Within r2SCAN with HSE06 band edges, arsenic on the sulfur site in Zn4P6N12S (space group I-43m, cubic) is found to have a transition level ε(+/2+) measured from the VBM of 0.24 eV, a transition level ε(+/2+) measured down from the CBM of 5.58 eV, a transition level ε(0/+) measured from the VBM of 0.94 eV, a transition level ε(0/+) measured down from the CBM of 4.89 eV, a transition level ε(−/0) measured from the VBM of 1.73 eV and a transition level ε(−/0) measured down from the CBM of 4.10 eV. Aluminum on the hafnium site in Hf2N2S (space group P-3m1, trigonal) was studied in r2SCAN with HSE06 band edges, where its transition level ε(−/0) measured from the VBM equals 0.01 eV and its transition level ε(−/0) measured down from the CBM equals 1.75 eV. Within r2SCAN with HSE06 band edges, Mg on Sr's site in Sr2MgTeO6 (space group C2/m) is found to have a transition level ε(0/+) measured from the VBM of 0.76 eV, a transition level ε(0/+) measured down from the CBM of 3.82 eV, a transition level ε(2−/0) measured from the VBM of 4.44 eV and a transition level ε(2−/0) measured down from the CBM of 0.14 eV. Within HSE06, thulium on the gold site in K2AuP (space group Cmcm, orthorhombic) (remark: 4f levels left out) is found to have a transition level ε(+/2+) measured from the VBM of 0.11 eV, a transition level ε(+/2+) measured down from the CBM of 1.38 eV, a transition level ε(0/+) measured from the VBM of 0.74 eV and a transition level ε(0/+) measured down from the CBM of 0.75 eV. Within HSE06, carbon on the oxygen site in BaAl4O7 (space group Pmn21, orthorhombic) (Wyckoff site 4b, x = 0.22, y = 0.86, z = 0.33) is found to have a transition level ε(3+/4+) measured from the VBM of 2.16 eV, a transition level ε(3+/4+) measured down from the CBM of 3.90 eV, a transition level ε(2−/−) measured from the VBM of 4.32 eV and a transition level ε(2−/−) measured down from the CBM of 1.73 eV. S on Al's site in AlPS4 (space group P-42c) was studied in DD-RSH-CAM, where its transition level ε(0/+) measured from the VBM equals 1.30 eV, its transition level ε(0/+) measured down from the CBM equals 3.45 eV, its transition level ε(−/0) measured from the VBM equals 1.72 eV and its transition level ε(−/0) measured down from the CBM equals 3.02 eV. Within HSE06, F on Te's site in alpha-As2Te3 (space group C2/m) (site 4i at 0.28 0 0.34) is found to have a transition level ε(−/+) measured from the VBM of 0.57 eV and a transition level ε(−/+) measured down from the CBM of 0.18 eV. Within PBE0, nitrogen on the oxygen site neighboring titanium on the gallium site in β-Ga2O3 (space group C2/m, monoclinic) (remark: N_O–Ti_Ga(+5) may not be converged; N_O–Ti_Ga(+4) may not be converged; the host may rearrange around N_O–Ti_Ga(+5)) is found to have a transition level ε(4+/5+) measured from the VBM of 0.89 eV. Within r2SCAN+rVV10 with HSE06 band edges, N on O's site in C2H5NaO6P2Zn (space group P21/c) (site 4e at 0.38 0.54 0.08) is found to have a transition level ε(0/+) measured from the VBM of 0.45 eV, a transition level ε(0/+) measured down from the CBM of 6.13 eV, a transition level ε(−/0) measured from the VBM of 3.20 eV and a transition level ε(−/0) measured down from the CBM of 3.38 eV. The rubidium self-interstitial in NASICON-type RbZr2(PO4)3 was studied in r2SCAN with HSE06 band edges (remark: further charges may be stable), where its transition level ε(0/+) measured from the VBM equals 5.04 eV and its transition level ε(0/+) measured down from the CBM equals 1.29 eV. Within r2SCAN, C on O's site next to Zr on Si's site in alpha-quartz SiO2 (space group P3221) (remark: C_O–Zr_Si(+3) has rearranged away from the named sites; C_O–Zr_Si(+3) may not be converged; C_O–Zr_Si(+2) may not be converged) is found to have a transition level ε(2+/3+) measured from the VBM of 0.25 eV. Within HSE06, a strontium vacancy defect in Sr4AlNbO8 (space group P21/c, monoclinic) (on the 4e position, fractional coordinates 0.36, 0.72, 0.79) is found to have a transition level ε(2−/0) measured from the VBM of 1.09 eV and a transition level ε(2−/0) measured down from the CBM of 3.51 eV. Within DD-RSH-CAM, the thorium self-interstitial in ThNBr (space group P4/nmm, tetragonal) is found to have a transition level ε(3+/4+) measured from the VBM of 1.41 eV, a transition level ε(3+/4+) measured down from the CBM of 2.75 eV, a transition level ε(+/3+) measured from the VBM of 2.37 eV, a transition level ε(+/3+) measured down from the CBM of 1.79 eV, a transition level ε(0/+) measured from the VBM of 2.82 eV and a transition level ε(0/+) measured down from the CBM of 1.33 eV. Within HSE06, a strontium-on-zirconium antisite defect in SrZr4(PO4)6 (space group R-3, rhombohedral) (6c position, (x, y, z) = (0, 0, 0.15)) (remark: further charges may be stable) is found to have a transition level ε(2−/−) measured from the VBM of 1.34 eV and a transition level ε(2−/−) measured down from the CBM of 5.07 eV. Silicon on the hafnium site neighboring an oxygen vacancy defect in ordered Hf0.5Zr0.5O2 (space group Pc, monoclinic) (long-range-ordered alloy) was studied in PBE0, where its transition level ε(0/2+) measured from the VBM equals 4.52 eV, its transition level ε(−/0) measured from the VBM equals 5.15 eV and its transition level ε(2−/−) measured from the VBM equals 5.20 eV. An oxygen-on-chlorine antisite defect in SrSn2Cl6·5H2O (space group C2/c, monoclinic) (8f site at (0.14, 0.17, 0.96)) was studied in HSE06, where its transition level ε(−/+) measured from the VBM equals 1.56 eV and its transition level ε(−/+) measured down from the CBM equals 3.26 eV. Magnesium on the thulium site in CsTmS2 (space group R-3m, rhombohedral) was studied in r2SCAN+rVV10 with HSE06 band edges (remark: 4f levels left out), where its transition level ε(−/0) measured from the VBM equals 0.59 eV and its transition level ε(−/0) measured down from the CBM equals 2.41 eV. A silver vacancy defect in Ag2CuAsS4 (space group I-4, tetragonal) (2c position, (x, y, z) = (0, 0.5, 0.25)) was studied in r2SCAN with HSE06 band edges, where its transition level ε(−/0) measured from the VBM equals 0.10 eV and its transition level ε(−/0) measured down from the CBM equals 1.24 eV. The copper self-interstitial in β-CuSCN (space group P63mc, hexagonal) was studied in HSE06, where its transition level ε(−/+) measured from the VBM equals 1.44 eV, its transition level ε(−/+) measured down from the CBM equals 1.76 eV, its transition level ε(2−/−) measured from the VBM equals 2.21 eV, its transition level ε(2−/−) measured down from the CBM equals 0.99 eV, its transition level ε(3−/2−) measured from the VBM equals 3.13 eV and its transition level ε(3−/2−) measured down from the CBM equals 0.07 eV. The oxygen self-interstitial in delta-BiB3O6 was studied in r2SCAN with HSE06 band edges, where its transition level ε(0/2+) measured from the VBM equals 1.52 eV, its transition level ε(0/2+) measured down from the CBM equals 3.85 eV, its transition level ε(−/0) measured from the VBM equals 3.32 eV, its transition level ε(−/0) measured down from the CBM equals 2.05 eV, its transition level ε(2−/−) measured from the VBM equals 3.66 eV and its transition level ε(2−/−) measured down from the CBM equals 1.71 eV. Manganese on the zinc site in ordered Cd0.75Zn0.25O (space group Pmn21, orthorhombic) was studied in r2SCAN with HSE06 band edges (remark: further charges may be stable; Its formation energy is below zero at every Fermi level, so either the crystal takes up this defect in bulk, or a competing phase that would limit it isn't listed), where its transition level ε(2+/3+) measured from the VBM equals 0.53 eV, its transition level ε(2+/3+) measured down from the CBM equals 0.77 eV, its transition level ε(+/2+) measured from the VBM equals 1.00 eV and its transition level ε(+/2+) measured down from the CBM equals 0.30 eV. A praseodymium vacancy defect in NaPr(SeO4)2 (space group P-1, triclinic) was studied in r2SCAN with HSE06 band edges (remark: 4f levels left out), where its transition level ε(3−/2−) measured from the VBM equals 2.89 eV and its transition level ε(3−/2−) measured down from the CBM equals 2.89 eV. Within HSE06, thulium on the potassium site in K3OI (space group Pm-3m, cubic) (remark: further charges may be stable; 4f levels left out) is found to have a transition level ε(+/2+) measured from the VBM of 1.52 eV, a transition level ε(+/2+) measured down from the CBM of 0.85 eV, a transition level ε(0/+) measured from the VBM of 1.78 eV and a transition level ε(0/+) measured down from the CBM of 0.60 eV. Fluorine on the oxygen site in inverse spinel MgGa2O4 (space group Imma, orthorhombic) (8h site at (0, 0.01, 0.24)) was studied in HSE06, where its transition level ε(0/+) measured from the VBM equals 4.51 eV and its transition level ε(0/+) measured down from the CBM equals 0.04 eV.